formula; space group; method; bulk modulus [GPa]
orthorhombic CdPo; Pnnm, #58; PBEsol; 23
tetragonal Al₄CoFe₃; P4/mmm, #123; r2SCAN; 146